Computed values

We ran r2SCAN meta-GGA on Al3Sc (L12, Cu3Au structure type), Σ5 (310)[001] symmetric tilt GB, Ta on Al site (areal solute density 1/1.06 nm⁻²) (remark: not checked against measurements) and found that its E_seg,min (from a substitutional site in bulk Al3Sc, negative if bound) is -1.51 eV.